First-principles data

According to an optimally tuned hybrid with spin-orbit coupling, orthorhombic Hg₂ZnS₃ (Cmc2₁) has a calculated band gap of 1.46 eV.
At the r2SCAN+rVV10 level, orthorhombic CaRhP (Pnma) shows a bulk modulus B0 of 87 GPa.
According to HSE06, cubic CaFe₃Ti₄O₁₂ (Im-3) has a calculated band gap of 2.17 eV.
According to r2SCAN0, monoclinic Lu₄Al₂O₉ has a V/N of 12.8 Å3/atom.
At the r2SCAN+rVV10, from the optical spectrum level, tetragonal La₄Pt₂Bi (I-42d) shows a conduction-electron plasma energy of 2.06 eV.
According to Boltzmann equation in r2SCAN, ZnBeO2 (I-42d) has a coherence fraction κC/(κP + κC) at 300 K from r2SCAN BTE calculations of 1.13 %, a κL anisotropy (max/min) at 300 K from the r²SCAN phonon BTE of 1.20, a r2SCAN BTE phonon thermal conductivity κph in the direction of poorest heat conduction at 300 K of 23.50 W/mK, an average phonon linewidth-to-frequency ratio at 300 K from the Boltzmann transport equation with r2SCAN of 0.89 %, a κl,avg (300 K, phonon BTE, r2SCAN) of 26.70 W/mK and a mean phonon thermal conductivity κph at 300 K and 20 nm grain size calculated with the r2SCAN functional of 5.77 W/mK.
At the HSE06 level, orthorhombic Rb₂PtAs₂ (Cmcm) shows a calculated band gap of 1.18 eV.
According to r2SCANh, tetragonal LiPN₂ (I-42d) has an εs of 8.5.